Simulation summary

Crystal  System  Functional  Remark  H-N distance at the transition state (a bond that the reaction breaks) [Å]  Lower bound on the transition state's imaginary frequency [cm-1]
Ti(0001) surface, no adsorbates or surface termination groups  reaction N2H4 → NHNH2* + H* (dissociative adsorption), 1.19 nm² slab cell  r2SCAN+rVV10  r2SCAN+rVV10's magnetism here may be an artefact  1.22  901